SSe3Ti5 in Cm, no. 8 by DFT-PBEsol => formation energy from the elements -1.21 eV per atom
Pb3S2Se in P21/m by DFT-r2SCAN => formation energy from the elements -0.67 eV per atom
LaLu2O6Y in Pmn2_1, no. 31 by OFR2 (remark: doubtful: it includes the strain energy of another functional's geometry) => formation energy from the elements -3.62 eV per atom
CdHg2S5Zn2 in R3m, no. 160 by DFT-r2SCAN => formation energy from the elements -0.62 eV per atom
Ag5AuPt9 in Cm, no. 8 by DFT-PBEsol => formation energy from the elements -0.01 eV per atom
As3PRh4Ti4 in P-43m, no. 215 by DFT-PBEsol => formation energy from the elements -0.93 eV per atom
Br6Cs2MnSr in P-3m1, no. 164 by WC (remark: doubtful: it includes the strain energy of another functional's geometry) => formation energy from the elements -1.86 eV per atom
Cs5AuP2 in R-3m by DFT (LDA) (remark: doubtful: it includes the strain energy of another functional's geometry) => formation energy from the elements -0.40 eV per atom
Co2Ga3 in P-3m1 by DFT-PBEsol => formation energy from the elements -0.30 eV per atom
AgPdSc2 in P4/mmm, no. 123 by DFT-PBEsol => formation energy from the elements -0.60 eV per atom
AsIn4P3S4 in Cm, no. 8 by DFT-PBEsol => formation energy from the elements -0.31 eV per atom
AlC3Hf4 in P6_3/mmc, no. 194 by SCAN => formation energy from the elements -0.97 eV per atom